{"compound": "Ga4PAsSb2", "space_group": "Pm, no. 6", "system": "uniaxial strain ∥ [100]: -1.2%", "method": "PBE", "cell length a [Å]": 5.824, "b [Å]": 4.203, "lattice constant c [Å]": 8.433, "mass per unit volume [g cm⁻³]": 5.054, "average nearest-neighbor distance ⟨d_NN⟩ [Å]": 2.486, "minimum first-shell distance around P [Å]": 2.392}
{"compound": "HfSi5C5Sn", "space_group": "P3m1", "system": "at 15 GPa", "method": "PBE", "remark": "doubtful", "mean density of states in a window of roughly ±0.4 eV centred on E_F [states/eV per atom]": 0.191}
{"compound": "CoNi3Si8", "space_group": "R-3m", "method": "LDA", "cell length a [Å]": 3.770, "lattice constant c [Å]": 36.90, "mass per unit volume [g cm⁻³]": 5.042, "average nearest-neighbor distance ⟨d_NN⟩ [Å]": 2.287, "minimum first-shell distance around Si [Å]": 2.253, "maximum distance from Si to its first-shell neighbors [Å]": 2.660}
{"compound": "FePd2Pt", "space_group": "Fmmm", "system": "spins ferromagnetic", "method": "LDA", "mean density of states in a window of roughly ±0.4 eV centred on E_F [states/eV per atom]": 1.053, "near-E_F spin polarization [%]": -21.50, "maximum site-projected spin moment [Bohr magnetons]": 3.051}
{"compound": "ZrCu2P2", "space_group": "P-3m1, no. 164", "system": "uniaxial strain ∥ [0001]: -2.4%", "method": "r2SCAN", "mean density of states in a window of roughly ±0.2 eV centred on E_F [states/eV per atom]": 0.108}
{"compound": "Al2B3N5", "space_group": "R3m, no. 160", "method": "PBEsol", "cell length a [Å]": 2.783, "lattice constant c [Å]": 34.30, "mass per unit volume [g cm⁻³]": 3.386, "average nearest-neighbor distance ⟨d_NN⟩ [Å]": 1.622, "minimum first-shell distance around B [Å]": 1.520, "maximum distance from B to its first-shell neighbors [Å]": 1.692}
{"compound": "Ru3GaC", "space_group": "Pm-3m, no. 221", "system": "in the unit cell of ZrRu3C", "method": "PET-OMat-S (machine-learned potential)", "lowest zone-centre optic mode frequency (negative when imaginary) [cm-1]": -46.20}
{"compound": "In2NSb", "space_group": "P-4m2", "method": "vdW-DF-C09", "elastic stiffness coefficient c11 [GPa]": 34.05, "elastic stiffness coefficient c12 [GPa]": 94.96, "elastic stiffness coefficient c13 [GPa]": 62.99, "elastic stiffness coefficient c33 [GPa]": 68.80, "elastic stiffness coefficient c44 [GPa]": 10.24}
{"compound": "Al6N5P", "space_group": "Cm, no. 8", "system": "in the unit cell of Ga6N5P", "method": "PBEsol", "average nearest-neighbor distance ⟨d_NN⟩ [Å]": 1.965, "average first-shell bond length around the Al site [Å]": 1.990}
{"compound": "TaSSe", "system": "freestanding sheet, strained +4% along both in-plane axes", "method": "PBEsol", "mean density of states in a window of roughly ±0.2 eV centred on E_F [states/eV per atom]": 0.847, "strain energy per atom [meV per atom]": 44.00, "mean in-plane stress (σ_xx + σ_yy)/2 (negative in compression) [N/m]": 5.164}
{"compound": "TiPtSe2Te2", "space_group": "P-3m1", "method": "HSE06", "calculated bandgap [eV]": 0.0}
{"compound": "Nb2TaVN4", "space_group": "P3m1, no. 156", "method": "rev-vdW-DF2", "remark": "doubtful: it includes the strain energy of another functional's geometry", "E_form [eV per atom]": -1.3}